First-principles data

We ran GGA-PBEsol on a neutral Ir vacancy in SrMg8Ir4 (I4/mmm) (52-atom cell, from the pure elements) (remark: doubtful: the cell's symmetry or starting geometry may have kept it from a lower structure) and found that its formation energy E_f is 1.6 eV. We ran PET-OMat-S (machine-learned potential) on a neutral Se-on-Sc antisite (Se_Sc) (site 1 of 2) in Sc6Sb3AsSe2 (C2/m, monoclinic) (36-atom supercell, referenced to the pure elements) and found that its formation energy E_f is 3.0 eV.